Relaxed structures from a DFT study of an O vacancy near the interface of monoclinic HfO2(001) on amorphous SiO2

They can include metastable forms and reference structures, such as a clean host or a free molecule. Learned potentials proposed many of the starting structures, and made any amorphous part.

A reaction's end (HHf50O177Si39, charge +1), relaxed in r2SCAN:
267
Lattice="11.4649 0 0 0.1224 11.5557 0 0 0 26.6217" pbc="T T T"
O 0.535 4.099 0.049
O 10.494 1.849 0.097
O 2.895 8.671 0.071
O 7.932 8.846 0.114
O 3.44 11.342 0.077
O 1.193 6.756 0.236
O 6.153 4.176 0.299
O 2.78 2.308 0.499
O 9.65 5.314 0.541
O 7.469 0.247 0.611
O 0.614 9.316 0.596
Hf 5.701 11.422 0.663
O 5.449 7.029 0.751
Hf 3.537 6.784 0.947
Hf 9.98 9.03 0.982
Hf 0.785 2.256 1.202
Hf 7.757 4.509 1.24
Hf 9.128 0.806 1.39
Hf 4.735 3.199 1.374
Hf 2.437 10.15 1.485
Hf 0.128 5.597 1.584
Hf 6.811 8 1.675
O 1.159 0.325 1.786
O 8.293 2.693 1.791
O 3.62 4.902 1.75
O 5.826 9.743 1.885
O 10.639 7.381 2.017
O 5.474 1.444 2.359
O 10.169 10.71 2.415
O 0.905 3.776 2.543
O 7.754 6.189 2.47
O 3.229 8.381 2.57
O 10.773 1.813 2.72
O 8.609 8.699 2.72
O 6.297 4.031 2.821
O 1.677 6.238 2.834
O 3.821 10.971 2.794
O 3.539 2.841 3.216
O 8.16 0.568 3.285
O 10.342 5.166 3.255
O 5.861 7.582 3.49
O 1.387 9.872 3.485
Hf 0.089 0.151 3.671
Hf 7.143 2.303 3.686
Hf 2.631 4.593 3.695
Hf 9.496 7.013 3.724
Hf 4.833 9.352 3.743
Hf 3.977 1.059 4.035
H 2.058 10.333 4.033
Hf 8.657 10.311 4.12
Hf 10.85 3.412 4.167
Hf 6.322 5.695 4.181
Hf 1.812 7.815 4.198
O 1.91 0.777 4.401
O 8.85 3.066 4.494
O 4.319 5.395 4.48
O 11.272 7.654 4.548
O 6.646 10.028 4.453
O 5.862 1.316 5.029
O 1.313 3.64 5.108
O 8.226 5.946 5.12
O 10.553 10.592 5.051
O 3.617 8.261 5.183
O 11.126 1.507 5.324
O 4.351 10.714 5.339
O 6.597 3.783 5.386
O 2.072 6.074 5.422
O 8.988 8.395 5.376
O 3.586 2.03 5.904
O 8.263 11.293 5.935
O 10.494 4.397 5.971
O 5.96 6.591 6.06
Hf 1.587 1.724 6.293
Hf 6.257 10.943 6.309
Hf 8.469 4.056 6.36
Hf 3.948 6.33 6.408
Hf 10.915 8.621 6.355
Hf 9.886 0.415 6.727
Hf 5.323 2.732 6.725
Hf 0.777 5.045 6.816
Hf 7.723 7.346 6.803
Hf 3.066 9.608 6.754
O 2.1 11.397 6.999
O 8.962 2.236 7.129
O 4.37 4.512 7.143
O 6.717 9.112 7.095
O 11.334 6.858 7.225
O 10.88 10.271 7.63
O 6.208 1.03 7.655
O 1.651 3.326 7.715
O 8.579 5.639 7.775
O 3.994 7.936 7.779
O 0.099 1.274 7.94
O 4.777 10.499 7.929
O 7.007 3.614 7.998
O 2.448 5.884 8.046
O 9.351 8.175 8.05
O 1.92 9.234 8.433
O 8.827 0.074 8.523
O 4.276 2.41 8.538
O 11.158 4.697 8.623
O 6.67 7.022 8.683
Hf 7.905 1.866 8.918
Hf 5.665 8.793 8.95
Hf 1.071 11.094 8.874
Hf 3.325 4.184 8.995
Hf 10.224 6.506 9.087
Hf 4.7 0.575 9.291
Hf 0.156 2.879 9.385
Hf 9.373 9.814 9.367
Hf 7.097 5.197 9.453
Hf 2.488 7.526 9.466
O 2.697 0.22 9.646
O 7.387 9.524 9.726
O 9.633 2.428 9.867
O 5.091 4.875 9.864
O 0.527 7.071 9.93
O 11.257 10.114 10.198
O 6.589 0.827 10.252
O 2.024 3.156 10.304
O 8.969 5.368 10.407
O 4.431 7.716 10.392
O 0.454 0.976 10.537
O 7.33 3.279 10.541
O 5.133 10.216 10.513
O 2.827 5.589 10.642
O 9.69 7.91 10.729
O 4.309 1.595 11.069
O 2.115 8.835 11.074
O 8.966 10.94 11.139
O 11.253 3.845 11.265
Hf 2.306 1.19 11.531
O 6.713 6.093 11.521
Hf 9.213 3.608 11.607
Hf 4.706 5.902 11.647
Hf 7.056 10.445 11.613
Hf 0.113 8.237 11.717
Hf 6.125 2.176 11.804
Hf 10.749 11.524 11.838
Hf 3.858 9.447 11.905
Hf 1.554 4.575 12.047
O 3.019 11.121 12.341
Hf 8.41 7.012 12.392
O 7.518 8.739 12.369
O 4.997 3.833 12.491
O 1.468 6.879 12.576
O 11.001 9.821 12.707
O 9.635 1.645 12.795
O 2.533 2.868 12.848
O 7.209 0.652 12.881
O 4.012 7.692 13.003
O 0.701 0.647 13.138
O 7.603 3.056 13.053
O 9.356 4.918 13.102
O 5.455 10.49 13.086
O 10.483 7.057 13.167
O 3.281 5.378 13.28
O 4.772 1.57 13.608
Si 3.99 3.075 13.553
Si 2.716 6.874 13.604
Si 8.247 1.689 13.656
O 0.478 4.775 13.664
Si 10.588 5.576 13.951
Si 5.032 0.023 14.253
O 1.601 9.816 14.262
O 8.078 6.917 14.362
Si 0.841 11.287 14.467
O 10.793 11.034 15.048
O 3.874 3.498 15.061
O 2.299 7.398 15.078
O 3.93 10.996 15.089
O 8.205 1.661 15.277
O 6.143 0.23 15.393
O 10.412 5.395 15.55
Si 1.594 8.791 15.537
O 8.944 9.131 15.515
O 1.539 0.417 15.705
Si 8.225 7.678 15.763
O 11.502 8.631 15.919
Si 10.338 9.777 15.986
Si 6.89 1.375 16.241
Si 2.902 11.112 16.317
O 5.998 2.731 16.418
O 6.762 7.861 16.399
Si 4.606 3.579 16.489
O 2.412 9.596 16.696
O 4.783 5.158 16.764
O 9.044 6.933 16.978
Si 10.261 5.878 17.086
O 3.538 2.971 17.526
O 10.223 10.311 17.49
O 3.429 0.317 17.572
O 0.164 6.59 17.58
O 4.572 7.712 17.648
O 7.204 0.782 17.709
Si 6.082 8.322 17.775
Si 4.21 6.148 17.919
O 6.316 9.909 17.86
O 2.63 5.985 18.109
O 10.013 4.712 18.227
Si 3.086 1.688 18.38
O 1.509 1.7 18.695
Si 7.033 11.078 18.72
Si 1.221 6.37 18.776
Si 10.067 10.573 19.063
O 6.663 7.7 19.172
O 4.988 5.663 19.252
O 10.748 0.363 19.437
O 8.471 10.677 19.373
O 1.369 7.713 19.645
O 3.983 1.73 19.705
Si 10.721 4.387 19.684
O 0.672 5.175 19.717
Si 0.383 1.467 19.842
O 10.763 9.37 19.905
O 5.95 11.376 19.881
O 11.012 2.833 19.973
Si 6.156 6.439 20.046
O 7.4 5.464 20.323
Si 0.743 8.917 20.494
O 1.825 10.136 20.463
Si 4.825 0.783 20.696
O 9.818 4.872 20.942
O 1.179 1.013 21.206
O 5.847 1.709 21.527
O 5.484 6.83 21.483
O 3.68 0 21.576
Si 8.345 5.019 21.554
Si 2.196 11.252 21.592
O 5.231 4.197 21.984
O 7.764 3.598 22.145
O 0.56 8.482 22.054
Si 6.264 3.006 22.366
Si 5.046 5.704 22.559
O 8.31 6.188 22.707
O 1.705 10.626 23.035
O 3.553 5.833 23.106
Si 0.738 9.344 23.406
O 6.082 2.495 23.908
O 6.005 5.828 23.862
O 10.757 9.811 23.943
Si 7.397 6.601 23.994
O 10.118 0.706 24.328
O 7.117 8.167 24.256
O 11.221 3.002 24.411
O 1.716 4.674 24.359
O 8.269 10.426 24.513
O 3.545 1.442 24.574
Si 3.225 5.179 24.557
O 1.307 8.433 24.622
O 10.72 5.527 24.766
Si 9.803 10.768 24.799
Si 4.824 2.443 24.892
O 4.146 3.897 24.954
Si 0.333 4.371 25.056
Si 11.083 1.624 25.19
O 8.146 6.04 25.331
Si 7.267 9.412 25.291
O 1.124 1.085 25.655
O 3.441 6.228 25.712
O 5.933 10.198 25.716
Si 9.69 6.229 25.786
Si 2.757 1.118 25.95
O 10.155 7.738 26.026
Si 1.381 8.236 26.213
O 5.226 1.831 26.366
O 9.991 10.765 26.422

A reaction's end (HHf50O177Si39, charge +1), relaxed in r2SCAN:
267
Lattice="11.4649 0 0 0.1224 11.5557 0 0 0 26.6217" pbc="T T T"
O 10.501 1.836 0.108
O 0.529 4.096 0.06
O 2.881 8.653 0.086
O 7.906 8.838 0.104
O 3.44 11.327 0.082
O 1.17 6.754 0.217
O 6.148 4.163 0.302
O 2.775 2.295 0.5
O 0.584 9.328 0.524
O 7.471 0.246 0.614
O 9.646 5.323 0.554
Hf 5.703 11.42 0.651
O 5.423 7.017 0.782
Hf 9.935 9.024 0.929
Hf 3.51 6.769 0.964
Hf 0.787 2.249 1.215
Hf 7.749 4.505 1.245
Hf 9.132 0.797 1.401
Hf 4.73 3.184 1.376
Hf 2.428 10.129 1.497
Hf 0.127 5.607 1.588
O 3.613 4.881 1.749
Hf 6.788 8.002 1.688
O 1.179 0.32 1.805
O 8.304 2.694 1.797
O 5.805 9.749 1.883
O 10.659 7.424 2.025
O 5.464 1.428 2.359
O 10.153 10.684 2.402
O 0.899 3.78 2.546
O 7.745 6.186 2.473
O 3.233 8.393 2.601
O 10.797 1.782 2.746
O 8.594 8.69 2.712
O 6.295 4.025 2.824
O 1.699 6.248 2.815
O 3.778 10.957 2.819
H 0.26 9.282 2.921
O 3.538 2.835 3.222
O 1.094 9.666 3.241
O 8.161 0.57 3.285
O 10.346 5.173 3.254
O 5.861 7.592 3.505
Hf 0.167 0.131 3.695
Hf 7.148 2.304 3.691
Hf 2.636 4.589 3.693
Hf 9.497 7.016 3.726
Hf 4.825 9.369 3.756
Hf 3.978 1.048 4.043
Hf 8.664 10.313 4.109
Hf 10.854 3.406 4.169
Hf 6.323 5.698 4.183
Hf 1.848 7.82 4.219
O 1.925 0.784 4.414
O 6.653 10.038 4.448
O 8.855 3.065 4.497
O 4.319 5.401 4.479
O 11.281 7.631 4.559
O 5.869 1.323 5.032
O 10.567 10.585 5.041
O 1.317 3.646 5.109
O 8.23 5.951 5.12
O 3.631 8.268 5.199
O 11.142 1.506 5.338
O 6.603 3.79 5.388
O 2.079 6.081 5.426
O 8.995 8.399 5.371
O 4.373 10.728 5.353
O 3.593 2.038 5.907
O 8.278 11.297 5.928
O 10.499 4.399 5.97
O 5.966 6.59 6.064
Hf 1.594 1.738 6.305
Hf 6.273 10.948 6.311
Hf 8.475 4.06 6.363
Hf 3.956 6.334 6.417
Hf 10.92 8.626 6.35
Hf 9.896 0.419 6.723
Hf 5.329 2.736 6.726
Hf 3.065 9.631 6.746
Hf 0.779 5.054 6.818
Hf 7.729 7.35 6.803
O 2.108 11.414 7.009
O 8.969 2.24 7.13
O 4.377 4.517 7.147
O 6.725 9.116 7.095
O 11.344 6.867 7.231
O 10.886 10.278 7.627
O 6.215 1.036 7.656
O 1.656 3.337 7.718
O 8.585 5.644 7.775
O 3.996 7.946 7.781
O 0.104 1.281 7.949
O 4.785 10.504 7.933
O 7.014 3.62 8
O 2.455 5.89 8.048
O 9.356 8.181 8.047
O 1.921 9.241 8.425
O 8.831 0.078 8.52
O 4.279 2.413 8.539
O 11.16 4.703 8.624
O 6.674 7.026 8.683
Hf 7.911 1.87 8.918
Hf 5.668 8.798 8.95
Hf 1.075 11.101 8.878
Hf 3.33 4.189 8.998
Hf 10.229 6.513 9.088
Hf 4.704 0.579 9.293
Hf 0.159 2.885 9.389
Hf 9.375 9.82 9.366
Hf 7.102 5.202 9.455
Hf 2.493 7.536 9.463
O 2.702 0.221 9.652
O 7.391 9.528 9.727
O 9.638 2.431 9.871
O 5.096 4.879 9.867
O 0.532 7.077 9.93
O 11.259 10.119 10.197
O 6.593 0.832 10.253
O 2.028 3.161 10.307
O 8.973 5.373 10.408
O 4.435 7.721 10.393
O 0.459 0.981 10.541
O 7.335 3.284 10.543
O 5.138 10.22 10.515
O 2.832 5.594 10.643
O 9.694 7.914 10.729
O 4.313 1.6 11.071
O 2.118 8.844 11.071
O 8.969 10.947 11.137
O 11.257 3.852 11.268
Hf 2.31 1.194 11.535
O 6.717 6.099 11.523
Hf 9.216 3.613 11.61
Hf 4.709 5.908 11.648
Hf 7.06 10.45 11.613
Hf 0.117 8.243 11.715
Hf 6.128 2.182 11.805
Hf 10.751 11.531 11.838
Hf 3.861 9.453 11.906
Hf 1.558 4.581 12.048
O 3.023 11.126 12.348
Hf 8.414 7.018 12.394
O 7.525 8.746 12.371
O 5.001 3.838 12.493
O 1.472 6.886 12.573
O 11.004 9.827 12.706
O 9.639 1.65 12.798
O 2.537 2.873 12.85
O 7.213 0.657 12.881
O 4.013 7.7 13.006
O 0.704 0.652 13.139
O 7.606 3.062 13.055
O 9.359 4.925 13.103
O 5.459 10.494 13.087
O 10.487 7.063 13.169
O 3.284 5.386 13.281
O 4.775 1.574 13.61
Si 3.994 3.079 13.555
Si 2.718 6.881 13.604
Si 8.25 1.694 13.657
O 0.483 4.783 13.665
Si 10.591 5.581 13.953
Si 5.034 0.025 14.254
O 1.6 9.819 14.263
O 8.082 6.923 14.364
Si 0.841 11.291 14.466
O 10.792 11.038 15.042
O 3.877 3.502 15.062
O 2.296 7.401 15.079
O 3.931 10.999 15.089
O 8.207 1.664 15.278
O 6.144 0.233 15.393
Si 1.593 8.794 15.538
O 8.94 9.137 15.524
O 10.412 5.397 15.55
O 1.538 0.418 15.707
Si 8.226 7.68 15.767
O 11.5 8.639 15.923
Si 10.337 9.786 15.986
Si 6.891 1.377 16.242
Si 2.903 11.113 16.317
O 5.999 2.732 16.421
O 6.762 7.854 16.405
Si 4.607 3.58 16.49
O 2.414 9.598 16.696
O 4.786 5.158 16.767
O 9.047 6.936 16.981
Si 10.263 5.88 17.087
O 3.538 2.972 17.526
O 10.227 10.333 17.486
O 3.429 0.318 17.571
O 0.168 6.591 17.577
O 7.206 0.782 17.709
O 4.571 7.712 17.65
Si 6.081 8.321 17.778
Si 4.21 6.147 17.921
O 6.318 9.908 17.856
O 2.631 5.98 18.11
O 10.015 4.714 18.229
Si 3.085 1.689 18.379
O 1.508 1.699 18.694
Si 7.034 11.076 18.717
Si 1.223 6.372 18.775
Si 10.068 10.58 19.061
O 6.657 7.705 19.18
O 4.986 5.664 19.255
O 10.745 0.368 19.448
O 8.471 10.676 19.371
O 1.376 7.72 19.636
O 3.983 1.729 19.704
Si 10.721 4.391 19.687
O 0.669 5.185 19.723
Si 0.385 1.47 19.845
O 10.766 9.37 19.892
O 5.948 11.371 19.876
O 11.018 2.838 19.976
Si 6.151 6.441 20.052
O 7.397 5.468 20.328
Si 0.746 8.922 20.483
O 1.825 10.143 20.455
Si 4.826 0.78 20.692
O 9.813 4.869 20.945
O 1.184 1.018 21.207
O 5.851 1.705 21.521
O 5.476 6.825 21.49
Si 8.341 5.016 21.557
Si 2.198 11.254 21.588
O 3.805 11.554 21.573
O 5.217 4.188 21.979
O 0.557 8.487 22.042
O 7.755 3.597 22.146
Si 6.255 3.002 22.364
Si 5.035 5.694 22.559
O 8.307 6.18 22.715
O 1.71 10.623 23.029
O 3.546 5.831 23.115
Si 0.745 9.341 23.397
O 6.069 2.488 23.904
O 5.997 5.803 23.86
O 10.768 9.811 23.946
Si 7.385 6.582 23.998
O 10.109 0.706 24.328
O 7.097 8.147 24.256
O 11.235 2.985 24.422
O 1.706 4.681 24.367
O 8.267 10.401 24.489
O 3.535 1.43 24.576
Si 3.218 5.175 24.564
O 1.325 8.415 24.597
O 10.699 5.498 24.767
Si 9.794 10.765 24.783
Si 4.812 2.434 24.89
O 4.134 3.887 24.953
Si 0.329 4.36 25.066
Si 11.085 1.607 25.2
O 8.126 6.015 25.338
Si 7.252 9.403 25.273
O 1.12 1.056 25.662
O 3.438 6.215 25.728
O 5.928 10.203 25.697
Si 9.673 6.207 25.782
Si 2.752 1.099 25.955
O 10.125 7.723 26
Si 1.372 8.235 26.192
O 5.22 1.824 26.363
O 9.963 10.766 26.408

A reaction's end (HHf50O177Si39, charge +1), relaxed in r2SCAN:
267
Lattice="11.4649 0 0 0.1224 11.5557 0 0 0 26.6217" pbc="T T T"
O 0.527 4.08 0.047
O 10.482 1.845 0.098
O 2.885 8.647 0.098
O 7.934 8.85 0.128
O 3.437 11.317 0.1
O 1.178 6.733 0.208
O 6.126 4.163 0.297
O 2.773 2.288 0.523
O 0.592 9.305 0.534
O 7.45 0.256 0.628
O 9.644 5.303 0.554
Hf 5.676 11.412 0.671
O 5.487 7.002 0.752
Hf 3.573 6.783 0.921
Hf 9.993 9.024 0.976
Hf 0.77 2.235 1.214
Hf 7.734 4.51 1.231
Hf 9.122 0.801 1.395
Hf 4.708 3.194 1.375
Hf 0.125 5.585 1.569
Hf 2.401 10.103 1.556
O 3.592 4.908 1.746
Hf 6.823 8.005 1.691
O 1.171 0.303 1.777
O 8.295 2.706 1.797
O 5.831 9.735 1.893
O 10.644 7.369 2.024
O 5.466 1.457 2.365
O 10.131 10.701 2.408
O 0.908 3.782 2.538
O 7.752 6.18 2.479
O 3.286 8.346 2.572
O 10.808 1.761 2.736
O 8.617 8.677 2.733
O 6.285 4.043 2.819
O 1.66 6.28 2.83
O 3.845 10.974 2.789
O 3.552 2.87 3.241
O 8.145 0.577 3.286
O 10.344 5.141 3.255
O 1.278 9.749 3.348
O 5.864 7.592 3.507
Hf 0.211 0.017 3.658
Hf 7.138 2.313 3.677
Hf 2.617 4.618 3.69
Hf 9.498 6.978 3.713
Hf 4.824 9.367 3.743
Hf 3.979 1.065 4.028
Hf 1.763 7.898 4.093
Hf 8.673 10.323 4.084
Hf 10.857 3.364 4.152
Hf 6.31 5.697 4.174
O 1.936 0.825 4.389
O 6.659 10.04 4.442
O 8.851 3.056 4.499
O 4.3 5.42 4.476
O 11.24 7.63 4.596
O 5.876 1.327 5.037
O 1.313 3.644 5.104
O 8.209 5.94 5.125
O 10.565 10.535 5.057
O 3.528 8.318 5.195
O 11.145 1.473 5.332
O 4.393 10.739 5.348
O 6.592 3.796 5.386
O 2.04 6.111 5.423
O 8.935 8.384 5.387
O 3.598 2.024 5.921
H 1.31 8.967 5.916
O 8.293 11.297 5.922
O 10.494 4.388 5.965
O 5.931 6.605 6.056
Hf 1.592 1.74 6.278
Hf 8.476 4.055 6.349
Hf 6.303 10.962 6.286
Hf 3.911 6.341 6.391
Hf 10.761 8.618 6.366
Hf 9.912 0.423 6.713
Hf 5.326 2.742 6.72
Hf 0.768 5.062 6.793
Hf 7.674 7.331 6.798
Hf 3.181 9.684 6.786
O 2.086 11.387 6.971
O 8.97 2.233 7.127
O 4.357 4.524 7.13
O 6.703 9.123 7.101
O 11.332 6.884 7.228
O 10.886 10.262 7.631
O 6.209 1.028 7.661
O 1.648 3.346 7.707
O 8.573 5.649 7.773
O 4.016 7.947 7.774
O 0.112 1.273 7.945
O 4.752 10.505 7.923
O 7.015 3.615 7.997
O 2.445 5.907 8.039
O 9.34 8.193 8.021
O 1.949 9.244 8.413
O 8.839 0.077 8.519
O 4.288 2.429 8.544
O 11.156 4.71 8.622
O 6.67 7.026 8.693
Hf 7.917 1.868 8.913
Hf 1.079 11.093 8.868
Hf 3.324 4.2 8.983
Hf 5.674 8.789 8.96
Hf 10.228 6.511 9.079
Hf 4.707 0.599 9.295
Hf 0.162 2.889 9.375
Hf 9.377 9.828 9.371
Hf 7.104 5.192 9.454
Hf 2.491 7.54 9.458
O 2.703 0.235 9.63
O 7.393 9.532 9.725
O 9.64 2.434 9.865
O 5.095 4.883 9.861
O 0.53 7.085 9.922
O 11.264 10.121 10.194
O 6.596 0.835 10.255
O 2.029 3.164 10.296
O 8.974 5.374 10.406
O 4.435 7.724 10.393
O 0.46 0.982 10.536
O 7.338 3.286 10.542
O 5.138 10.226 10.505
O 2.83 5.597 10.634
O 9.69 7.919 10.714
O 4.315 1.603 11.066
O 2.117 8.847 11.066
O 8.971 10.95 11.136
O 11.259 3.852 11.261
Hf 2.308 1.201 11.525
O 6.717 6.098 11.524
Hf 9.221 3.615 11.606
Hf 4.71 5.906 11.644
Hf 7.061 10.455 11.612
Hf 0.116 8.245 11.709
Hf 6.133 2.185 11.806
Hf 10.756 11.535 11.837
Hf 3.861 9.455 11.899
Hf 1.558 4.584 12.041
O 3.021 11.129 12.328
Hf 8.413 7.019 12.392
O 7.524 8.749 12.364
O 5.001 3.84 12.491
O 1.472 6.888 12.566
O 11.003 9.828 12.7
O 9.641 1.652 12.796
O 2.537 2.875 12.841
O 7.216 0.658 12.88
O 4.012 7.703 13.001
O 0.707 0.655 13.137
O 7.608 3.062 13.054
O 9.36 4.925 13.102
O 5.457 10.498 13.08
O 10.486 7.063 13.159
O 3.283 5.387 13.275
O 4.775 1.577 13.603
Si 3.992 3.081 13.551
Si 2.717 6.882 13.599
Si 8.253 1.696 13.658
O 0.484 4.786 13.659
Si 10.592 5.584 13.95
Si 5.034 0.029 14.249
O 1.601 9.822 14.258
O 8.087 6.93 14.362
Si 0.843 11.294 14.465
O 10.793 11.042 15.038
O 3.87 3.499 15.059
O 2.294 7.403 15.073
O 3.928 11.005 15.08
O 8.206 1.665 15.278
O 6.144 0.233 15.389
O 10.417 5.402 15.548
Si 1.594 8.797 15.534
O 8.943 9.144 15.523
O 1.538 0.42 15.707
Si 8.232 7.686 15.767
O 11.502 8.644 15.921
Si 10.339 9.792 15.987
Si 6.889 1.378 16.241
Si 2.906 11.116 16.314
O 5.995 2.733 16.413
O 6.768 7.854 16.404
Si 4.603 3.58 16.488
O 2.419 9.599 16.69
O 4.78 5.159 16.759
O 9.059 6.944 16.978
Si 10.272 5.885 17.087
O 3.537 2.972 17.526
O 10.233 10.341 17.486
O 3.436 0.32 17.566
O 0.182 6.589 17.572
O 7.2 0.783 17.708
O 4.578 7.71 17.653
Si 6.088 8.319 17.779
Si 4.217 6.145 17.924
O 6.32 9.906 17.857
O 2.64 5.98 18.126
O 10.018 4.725 18.234
Si 3.089 1.687 18.381
O 1.512 1.691 18.696
Si 7.033 11.077 18.718
Si 1.228 6.377 18.78
Si 10.07 10.585 19.062
O 5.009 5.654 19.246
O 6.671 7.7 19.177
O 8.472 10.68 19.368
O 10.744 0.373 19.453
O 1.377 7.729 19.636
O 3.989 1.729 19.703
Si 10.723 4.398 19.694
O 0.668 5.196 19.73
Si 0.388 1.473 19.848
O 10.766 9.374 19.893
O 5.949 11.37 19.879
O 11.025 2.844 19.97
Si 6.165 6.437 20.051
O 7.41 5.468 20.339
Si 0.746 8.927 20.489
O 1.824 10.148 20.46
Si 4.829 0.781 20.697
O 9.818 4.867 20.957
O 1.184 1.023 21.212
O 5.855 1.704 21.525
O 5.479 6.826 21.481
O 3.682 0.002 21.577
Si 8.346 5.014 21.574
Si 2.197 11.258 21.596
O 5.231 4.191 21.974
O 0.556 8.49 22.046
O 7.76 3.593 22.16
Si 6.258 3 22.372
Si 5.038 5.696 22.551
O 8.306 6.175 22.734
O 1.707 10.625 23.034
O 3.541 5.818 23.087
Si 0.747 9.338 23.407
O 6.055 2.489 23.91
O 5.987 5.817 23.862
Si 7.381 6.584 24.016
O 10.772 9.798 23.964
O 10.12 0.694 24.329
O 7.109 8.149 24.281
O 11.244 2.979 24.405
O 1.689 4.714 24.357
Si 3.211 5.178 24.543
O 8.273 10.405 24.51
O 3.523 1.42 24.59
O 1.336 8.411 24.6
O 10.68 5.489 24.767
Si 9.803 10.758 24.803
Si 4.797 2.429 24.895
O 4.107 3.88 24.945
Si 0.321 4.359 25.056
Si 11.085 1.609 25.197
Si 7.267 9.406 25.303
O 8.115 6.009 25.357
O 1.116 1.067 25.683
O 3.461 6.233 25.689
O 5.934 10.193 25.724
Si 9.668 6.207 25.792
Si 2.752 1.086 25.978
O 10.127 7.716 26.023
Si 1.385 8.219 26.195
O 5.206 1.824 26.37
O 9.975 10.766 26.427
